Simulation summary

Hf(OEt)4 adsorbed on amorphous SiO2 with 4.1 F per nm², not dissociated, surface concentration 0.69E14 cm-2 by rev-vdW-DF2//r2SCAN+rVV10 (remark: not checked against measurements; one small patch, and a learned potential made the glass; counts from the monomer, though the vapour can be largely dimers; the surface is metastable, as it has a lower form) => adsorption energy (negative if bound) -1.08 eV